Calculated properties

Task: estimate the r2SCAN+U result for Be2FeF7 in Cmmm.
Answer: ρ 1.98 g/cm³

Task: estimate the r2SCAN linear response, Monte Carlo result for Cs2Fe2O3Se in R32 (transition: Néel).
Answer: Néel temperature from linear-response theory 1132 K

Task: estimate the r2SCAN result for Tl2CuBrF3 in Aea2.
Answer: ρ 6.78 g/cm³, decomposition energy ΔEd (compound minus competing phases) 65 meV/atom and cohesive energy Ec 3.30 eV per atom

Task: estimate the r2SCAN result for FeRhPtCu in P4mm.
Answer: average volume per atom 13.4 Å3/atom